Calculated properties

Task: estimate the DFT-r2SCAN result for tetragonal BaRu$_{4}$Sn$_{6}$ in I$\bar{4}$2m.
Answer: average partial charge on barium by Bader partitioning 1.17 e, average partial charge on ruthenium by Bader partitioning -0.69 e and average partial charge on tin by Bader partitioning 0.27 e

Task: estimate the DFT-r2SCAN result for monoclinic CsK$_{2}$ScF$_{6}$ in P2$_{1}$/c.
Answer: average partial charge on cesium by Bader partitioning 0.92 e, average partial charge on potassium by Bader partitioning 0.90 e, average partial charge on scandium by Bader partitioning 2.23 e and average partial charge on fluorine by Bader partitioning -0.83 e

Task: estimate the DFT-r2SCAN result for tetragonal AcFeTh$_{2}$N$_{5}$ in I4/mcm.
Answer: average partial charge on iron by Bader partitioning 1.34 e, average partial charge on actinium by Bader partitioning 2.08 e, average partial charge on thorium by Bader partitioning 2.38 e and average partial charge on nitrogen by Bader partitioning -1.63 e

Task: estimate the DFT-r2SCAN result for monoclinic K$_{2}$SrPbO$_{4}$ in P2/m.
Answer: average partial charge on potassium by Bader partitioning 0.82 e, average partial charge on strontium by Bader partitioning 1.57 e, average partial charge on lead by Bader partitioning 1.94 e and average partial charge on oxygen by Bader partitioning -1.29 e

Q: What does r2SCAN+rVV10 give for monoclinic KYSiSe$_{4}$ in P2$_{1}$?
A: The average partial charge on potassium by Bader partitioning is 0.84 e, the average partial charge on yttrium by Bader partitioning is 1.98 e, the average partial charge on silicon by Bader partitioning is 2.27 e and the average partial charge on selenium by Bader partitioning is -1.27 e.

Task: estimate the r2SCAN+rVV10 result for triclinic C$_{10}$H$_{6}$N$_{2}$O$_{4}$S in P$\bar{1}$.
Answer: average partial charge on carbon by Bader partitioning 0.31 e, average partial charge on hydrogen by Bader partitioning 0.19 e, average partial charge on oxygen by Bader partitioning -0.85 e, average partial charge on nitrogen by Bader partitioning -0.48 e and average partial charge on sulfur by Bader partitioning 0.18 e

Task: estimate the DFT-r2SCAN result for cubic Rb$_{3}$IrH$_{6}$ in Fm$\bar{3}$m.
Answer: average partial charge on rubidium by Bader partitioning 0.80 e, average partial charge on iridium by Bader partitioning 0.13 e and average partial charge on hydrogen by Bader partitioning -0.42 e

Task: estimate the DFT-r2SCAN result for monoclinic NbW$_{4}$Mo in C2/m.
Answer: average partial charge on niobium by Bader partitioning 0.82 e, average partial charge on tungsten by Bader partitioning -0.21 e and average partial charge on molybdenum by Bader partitioning 0.03 e

Q: What does DFT-r2SCAN give for rhombohedral Ir$_{3}$Se$_{8}$ in R$\bar{3}$?
A: The average partial charge on iridium by Bader partitioning is 0.21 e and the average partial charge on selenium by Bader partitioning is -0.08 e.

Task: estimate the DFT-r2SCAN result for rhombohedral LaCe$_{3}$Ac$_{4}$N$_{8}$ in R$\bar{3}$m.
Answer: average partial charge on lanthanum by Bader partitioning 1.78 e, average partial charge on cerium by Bader partitioning 1.87 e, average partial charge on actinium by Bader partitioning 1.82 e and average partial charge on nitrogen by Bader partitioning -1.84 e

Q: What does r2SCAN+rVV10 give for monoclinic K$_{6}$AgBr$_{5}$ in C2/m?
A: The average partial charge on potassium by Bader partitioning is 0.83 e, the average partial charge on silver by Bader partitioning is -0.73 e and the average partial charge on bromine by Bader partitioning is -0.84 e.

Task: estimate the DFT-r2SCAN result for tetragonal La$_{7}$Pd$_{2}$Zn in P4/mbm.
Answer: average partial charge on lanthanum by Bader partitioning 0.73 e, average partial charge on palladium by Bader partitioning -1.77 e and average partial charge on zinc by Bader partitioning -1.56 e

Q: What does DFT-r2SCAN give for monoclinic Y$_{2}$Pd$_{3}$Zn$_{5}$ in C2/c?
A: The average partial charge on yttrium by Bader partitioning is 1.72 e, the average partial charge on palladium by Bader partitioning is -1.02 e and the average partial charge on zinc by Bader partitioning is -0.07 e.

Task: estimate the r2SCAN+rVV10 result for rhombohedral CrSiS$_{3}$ in R$\bar{3}$.
Answer: average partial charge on chromium by Bader partitioning 1.40 e, average partial charge on silicon by Bader partitioning 1.99 e and average partial charge on sulfur by Bader partitioning -1.13 e

Task: estimate the r2SCAN+rVV10 result for orthorhombic C$_{5}$H$_{3}$BrO$_{2}$ in Pna2$_{1}$.
Answer: average partial charge on carbon by Bader partitioning 0.40 e, average partial charge on hydrogen by Bader partitioning 0.13 e, average partial charge on oxygen by Bader partitioning -1.19 e and average partial charge on bromine by Bader partitioning -0.05 e

Q: What does r2SCAN+rVV10 give for orthorhombic C$_{10}$H$_{11}$Cl$_{4}$GaN$_{2}$ in Cmc2$_{1}$?
A: The average partial charge on nitrogen by Bader partitioning is -1.36 e, the average partial charge on hydrogen by Bader partitioning is 0.14 e, the average partial charge on gallium by Bader partitioning is 1.65 e, the average partial charge on carbon by Bader partitioning is 0.20 e and the average partial charge on chlorine by Bader partitioning is -0.63 e.

Task: estimate the DFT-r2SCAN result for tetragonal BaRuAsF in P4/nmm.
Answer: average partial charge on barium by Bader partitioning 1.55 e, average partial charge on ruthenium by Bader partitioning -0.18 e, average partial charge on arsenic by Bader partitioning -0.51 e and average partial charge on fluorine by Bader partitioning -0.86 e

Q: What does DFT-r2SCAN give for Ca2SiS4 in Pnma?
A: The average partial charge on calcium by Bader partitioning is 1.55 e, the average partial charge on silicon by Bader partitioning is 2.71 e and the average partial charge on sulfur by Bader partitioning is -1.45 e.

Task: estimate the DFT-r2SCAN result for SrMg2CoGa in P4/mmm.
Answer: average partial charge on strontium by Bader partitioning 1.24 e, average partial charge on magnesium by Bader partitioning 1.20 e, average partial charge on cobalt by Bader partitioning -2.92 e and average partial charge on gallium by Bader partitioning -0.72 e

Q: What does r2SCAN+rVV10 give for monoclinic Ca$_{5}$Bi$_{2}$ in C2/c?
A: The average partial charge on calcium by Bader partitioning is 0.98 e and the average partial charge on bismuth by Bader partitioning is -2.44 e.

Q: What does DFT-r2SCAN give for rhombohedral Ti$_{2}$Ir$_{3}$Sn$_{2}$ in R3m?
A: The average partial charge on titanium by Bader partitioning is 1.54 e, the average partial charge on iridium by Bader partitioning is -1.43 e and the average partial charge on tin by Bader partitioning is 0.61 e.

Task: estimate the DFT-r2SCAN result for orthorhombic Sm$_{3}$GaO$_{6}$ in Cmc2$_{1}$.
Answer: average partial charge on samarium by Bader partitioning 2.19 e, average partial charge on gallium by Bader partitioning 1.84 e and average partial charge on oxygen by Bader partitioning -1.40 e

Q: What does DFT-r2SCAN give for monoclinic CaLa$_{6}$Mg$_{2}$ in C2/m?
A: The average partial charge on calcium by Bader partitioning is 1.15 e, the average partial charge on lanthanum by Bader partitioning is 0.12 e and the average partial charge on magnesium by Bader partitioning is -0.92 e.

Task: estimate the r2SCAN+rVV10 result for hexagonal FrScPo$_{2}$ in P6$_{3}$/mmc.
Answer: average partial charge on francium by Bader partitioning 0.72 e, average partial charge on scandium by Bader partitioning 1.65 e and average partial charge on polonium by Bader partitioning -1.19 e

Q: What does r2SCAN+U give for monoclinic TlPuVO$_{6}$ in C2?
A: The average partial charge on thallium by Bader partitioning is 0.87 e, the average partial charge on plutonium by Bader partitioning is 2.74 e, the average partial charge on vanadium by Bader partitioning is 2.26 e and the average partial charge on oxygen by Bader partitioning is -0.98 e.

Task: estimate the DFT-r2SCAN result for tetragonal TiFe$_{6}$Ga in P4/mmm.
Answer: average partial charge on titanium by Bader partitioning 1.24 e, average partial charge on iron by Bader partitioning -0.19 e and average partial charge on gallium by Bader partitioning -0.10 e

Q: What does DFT-r2SCAN give for rhombohedral Y$_{3}$Rh$_{7}$Pd$_{2}$ in R$\bar{3}$m?
A: The average partial charge on yttrium by Bader partitioning is 1.76 e, the average partial charge on rhodium by Bader partitioning is -0.62 e and the average partial charge on palladium by Bader partitioning is -0.47 e.

Task: estimate the DFT-r2SCAN result for K4Sr(CN2)3 in Im-3m.
Answer: average partial charge on potassium by Bader partitioning 0.82 e, average partial charge on strontium by Bader partitioning 1.62 e, average partial charge on carbon by Bader partitioning 1.64 e and average partial charge on nitrogen by Bader partitioning -1.64 e

Task: estimate the r2SCAN+rVV10 result for zero-dimensional perovskite Cs$_{4}$SnBr$_{6}$.
Answer: average partial charge on cesium by Bader partitioning 0.84 e, average partial charge on tin by Bader partitioning 1.15 e and average partial charge on bromine by Bader partitioning -0.75 e

Q: What does DFT-r2SCAN give for Ag2MgF4 in Cmmm?
A: The average partial charge on silver by Bader partitioning is 0.77 e, the average partial charge on magnesium by Bader partitioning is 1.79 e and the average partial charge on fluorine by Bader partitioning is -0.83 e.

Q: What does DFT-r2SCAN give for wurtzite-stannite Ag$_{2}$ZnSiS$_{4}$?
A: The average partial charge on silver by Bader partitioning is 0.45 e, the average partial charge on zinc by Bader partitioning is 0.99 e, the average partial charge on silicon by Bader partitioning is 2.68 e and the average partial charge on sulfur by Bader partitioning is -1.14 e.

Task: estimate the DFT-r2SCAN result for W3Mo4Cr in P4/mmm.
Answer: average partial charge on tungsten by Bader partitioning -0.09 e, average partial charge on molybdenum by Bader partitioning 0.01 e and average partial charge on chromium by Bader partitioning 0.24 e